DFT results

Experiment gives unstrained Se2 W1 (phase not stated) a band gap of 1.2 eV (layer-type structure). DFT-HSE06 gives Se2 W1 (R3m) (same cell size and shape as WS<sub>2</sub>) a calculated band gap of 1.12 eV.
Experimentally, Ga0.25Al0.75As (alloy, F-43m) has a band gap of 2.0 eV (300 K, indirect, Schottky barrier photoresponse). SCAN predicts that ordered Ga<sub>0.25</sub>Al<sub>0.75</sub>As (P3m1) has a calculated band gap of 1.47 eV.